First-principles data

monoclinic CuAu2Pd2 (C2/m), Cd_Pd defect (next to 7 Au, 3 Cu and 2 Pd), dopant: Cd, 25% by BEEF-vdW => density of states N(E) averaged over approximately E_F ± 0.4 eV 0.365 states/eV per atom
orthorhombic InLa3Ge (Fmmm) by hybrid DFT (HSE06) => density of states N(E) averaged over approximately E_F ± 0.4 eV 0.645 states/eV per atom
monoclinic Sn3Rh4Sb (Pm), neutral B_i defect, 32-atom supercell by DFT-PBEsol => density of states N(E) averaged over approximately E_F ± 0.4 eV 0.366 states/eV per atom
GaV2C MAX phase, Ir_Ga defect, dopant: Ir, 12.5% by MS-B86bl (remark: doubtful: the cell isn't fully relaxed) => density of states N(E) averaged over approximately E_F ± 0.4 eV 0.561 states/eV per atom
cubic AlAg7 (Fm-3m), Tl_Al defect, 1 in every 4 substituted by HISS (remark: doubtful) => density of states N(E) averaged over approximately E_F ± 0.4 eV 0.193 states/eV per atom
rhombohedral AlGa2Pt4Sr (R-3m), Ca_Sr defect, 1 in every 4 substituted by mBEEF => density of states N(E) averaged over approximately E_F ± 0.4 eV 0.357 states/eV per atom
Eu2Ca4Sn3Pb5 (C2) by DFT (r2SCAN) => density of states N(E) averaged over approximately E_F ± 0.4 eV 0.815 states/eV per atom, degree of spin polarisation around E_F 48.81 %, maximum site-projected spin moment 6.970 Bohr magnetons, energy relative to the composition-weighted average of EuCa2Sn4 and EuCa2Pb4 in their Immm forms 3.420 meV atom⁻¹
Ba5InSi2 (Fmmm), Al substituting for In, 1 in 4 by r²SCAN+SOC => density of states N(E) averaged over approximately E_F ± 0.4 eV 0.818 states/eV per atom